DFT results

Formula, System, Method, Remark, Result
fcc Cu Σ11 (332)[11̄0] symmetric tilt grain boundary containing Ru solute, 1 solute atom per 1.20 nm², DFT-PBEsol, only its sign in r2SCAN was checked against measurements, "Rice-Wang change in work of separation per solute atom, solute left in its as-cleaved position (negative if embrittling) 0.49 eV"
Al at the Σ9 symmetric tilt boundary with GB plane (221) and tilt axis [11̄0] in bcc Mo, 1 solute atom per 0.89 nm², DFT-r2SCAN, only its sign was checked against measurements, "change in ideal work of separation per segregant atom, Rice-Wang thermodynamic model, segregant at its most favourable site on either fracture surface (negative if embrittling) -0.40 eV; Δ(2γ_int), solute at its most stable site on either fracture surface -0.07 J m-2"